DFT results

scandium-doped Hf0.5Zr0.5O2, monoclinic P21/c polymorph, 6.25% cation-site substitution, 1.56% of O sites vacant as compensation, ε_xx = ε_yy = 0% referred to the polar phase's (111) plane, this phase's own lowest-energy orientation, one SQS realization, Hf15Zr15Sc2O63 by DFT-LDA (remark: not checked against measurements; the monoclinic phase is strongly distorted) -> mean static k value at fixed strain 23.9, ε_zz(0) at fixed strain, z along the film normal, long axis ≈55° and twofold axis ≈55° from z, z within its acute angle 22.2, average ion-clamped dielectric constant ε_∞ 5.10, lowest principal static dielectric constant at constant strain 17.0, intermediate principal low-frequency dielectric constant at constant strain, ionic plus electronic 22.9, largest eigenvalue of the static dielectric tensor at fixed strain 31.8